We ran Boltzmann equation in the hybrid HSE06 on rhombohedral ZnAl4As4Se [No. 160] (temperature: 300) and found that its HSE06 lattice thermal conductivity κ_lat at 300 K, averaged over x, y and z is 23.3 W/m·K, its HSE06 Boltzmann-transport lattice thermal conductivity κ_l along the poorest-conducting direction at 300 K is 15.40 W/m·K, its anisotropy factor κ_lat(max)/κ_lat(min) at T = 300 K from the BTE with the HSE06 hybrid functional is 1.77, its average phonon linewidth-to-frequency ratio at 300 K from the Boltzmann transport equation with HSE06 is 0.50 % and its off-diagonal share of the lattice thermal conductivity at 300 K in an HSE06 BTE calculation is 0.44 %.

We ran Boltzmann equation in the hybrid HSE06 on triclinic CsLiGa2S2Cl4 [No. 1] (temperature: 300) and found that its HSE06 lattice thermal conductivity κ_lat at 300 K, averaged over x, y and z is 0.44 W/m·K, its HSE06 Boltzmann-transport lattice thermal conductivity κ_l along the poorest-conducting direction at 300 K is 0.37 W/m·K, its anisotropy factor κ_lat(max)/κ_lat(min) at T = 300 K from the BTE with the HSE06 hybrid functional is 1.58, its average phonon linewidth-to-frequency ratio at 300 K from the Boltzmann transport equation with HSE06 is 5.58 % and its off-diagonal share of the lattice thermal conductivity at 300 K in an HSE06 BTE calculation is 30.52 %.

We ran Boltzmann equation in the hybrid HSE06 on orthorhombic SnGe2N2 [No. 36] (temperature: 300) and found that its HSE06 lattice thermal conductivity κ_lat at 300 K, averaged over x, y and z is 23.1 W/m·K, its HSE06 Boltzmann-transport lattice thermal conductivity κ_l along the poorest-conducting direction at 300 K is 17.40 W/m·K, its anisotropy factor κ_lat(max)/κ_lat(min) at T = 300 K from the BTE with the HSE06 hybrid functional is 1.75, its average phonon linewidth-to-frequency ratio at 300 K from the Boltzmann transport equation with HSE06 is 0.40 % and its off-diagonal share of the lattice thermal conductivity at 300 K in an HSE06 BTE calculation is 0.00 %.

We ran Boltzmann equation in the hybrid HSE06 on Fe3Ru3Al4Si6 [P-4n2] (temperature: 300) and found that its HSE06 lattice thermal conductivity κ_lat at 300 K, averaged over x, y and z is 8.37 W/m·K, its HSE06 Boltzmann-transport lattice thermal conductivity κ_l along the poorest-conducting direction at 300 K is 7.64 W/m·K, its anisotropy factor κ_lat(max)/κ_lat(min) at T = 300 K from the BTE with the HSE06 hybrid functional is 1.14, its HSE06 average phonon linewidth-to-frequency ratio at 300 K is 0.9 % and its off-diagonal share of the lattice thermal conductivity at 300 K in an HSE06 BTE calculation is 6.53 %.

When sulvanite-type copper tantalum sulfide (temperature: 300) is calculated with Boltzmann equation in the hybrid HSE06, the HSE06 lattice thermal conductivity κ_lat at 300 K, averaged over x, y and z is 4.8 W/m·K, the HSE06 Boltzmann-transport lattice thermal conductivity κ_l along the poorest-conducting direction at 300 K is 4.80 W/m·K, the anisotropy factor κ_lat(max)/κ_lat(min) at T = 300 K from the BTE with the HSE06 hybrid functional is 1.00, the average phonon linewidth-to-frequency ratio at 300 K from the Boltzmann transport equation with HSE06 is 2.80 % and the off-diagonal share of the lattice thermal conductivity at 300 K in an HSE06 BTE calculation is 2.05 %.

We ran Boltzmann equation in the hybrid HSE06 on cubic BaSrAlTaO6 [No. 216] (temperature: 300) and found that its HSE06 lattice thermal conductivity κ_lat at 300 K, averaged over x, y and z is 7.1 W/m·K, its HSE06 Boltzmann-transport lattice thermal conductivity κ_l along the poorest-conducting direction at 300 K is 7.09 W/m·K, its anisotropy factor κ_lat(max)/κ_lat(min) at T = 300 K from the BTE with the HSE06 hybrid functional is 1.00, its average phonon linewidth-to-frequency ratio at 300 K from the Boltzmann transport equation with HSE06 is 1.67 % and its off-diagonal share of the lattice thermal conductivity at 300 K in an HSE06 BTE calculation is 5.06 %.

When cubic ordered ZnSe0.25S0.75 [No. 215] (temperature: 300) is calculated with Boltzmann equation in the hybrid HSE06, the HSE06 lattice thermal conductivity κ_lat at 300 K, averaged over x, y and z is 20.2 W/m·K, the HSE06 Boltzmann-transport lattice thermal conductivity κ_l along the poorest-conducting direction at 300 K is 20.21 W/m·K, the anisotropy factor κ_lat(max)/κ_lat(min) at T = 300 K from the BTE with the HSE06 hybrid functional is 1.00, the average phonon linewidth-to-frequency ratio at 300 K from the Boltzmann transport equation with HSE06 is 1.61 % and the off-diagonal share of the lattice thermal conductivity at 300 K in an HSE06 BTE calculation is 1.07 %.

We ran Boltzmann equation in the hybrid HSE06 on Li2CaO2 [P-3m1] (temperature: 300) and found that its HSE06 lattice thermal conductivity κ_lat at 300 K, averaged over x, y and z is 8.4 W/m·K, its HSE06 Boltzmann-transport lattice thermal conductivity κ_l along the poorest-conducting direction at 300 K is 7.81 W/m·K, its anisotropy factor κ_lat(max)/κ_lat(min) at T = 300 K from the BTE with the HSE06 hybrid functional is 1.11, its average phonon linewidth-to-frequency ratio at 300 K from the Boltzmann transport equation with HSE06 is 3.23 % and its off-diagonal share of the lattice thermal conductivity at 300 K in an HSE06 BTE calculation is 4.67 %.